crystal; space group; system; expt.; theory; remark; result
ZnTa2O6; P42/mnm; Ge substituting for Zn, 1 in 4; undoped ZnTa2O6 (Pbcn): band gap 4.36 eV; RS-DDH; -; "calculated maximum gap around the Fermi energy 2.587 eV; calculated E_LUMO − E_HOMO 2.587 eV"
CdPbS3Sn(11-20) surface; P3m1; thickness t = 4.0 Å; -; PBEsol+D3; doubtful: it includes the strain energy of another functional's geometry; E_surf 0.44 J m-2
C7Si6Ti; Imm2; -; -; HSE06; -; formation energy from the elements -0.24 eV atom⁻¹
B6Rh8Sr3; Fmmm; neutral rhodium monovacancy (V_Rh) (site 3 of 3), 34-atom supercell, referenced to the pure elements; -; PBEsol; -; E_f 2.90 eV
NiPdTaTe3; -; nanosheet; -; PBEsol; doubtful; D(E) averaged from about 0.4 eV below to about 0.4 eV above E_F 0.457 states/eV per atom
V5S8 (pentavanadium octasulfide); C2/m; zirconium substituting for vanadium (Zr_V) (site 1 of 3), 1/10 substitution; -; r2SCAN+D3(BJ); -; "total spin moment per cell 17 Bohr magnetons; maximum local spin moment 1.983 Bohr magnetons"
F6LiNaTi; P312; -; -; PBEsol; -; calculated E_gap 4.84 eV
AgBaGe2Mg; I-4m2; -; -; r2SCAN; -; D(E) averaged from about 0.4 eV below to about 0.4 eV above E_F 0.272 states/eV per atom